Simulation summary

Calculations on Pd5TiMg4 (P4/mmm) with r²SCAN yield an average QTAIM charge of Mg of 1.58 e, an average QTAIM charge of Ti of 1.40 e and an average QTAIM charge of Pd of -1.54 e.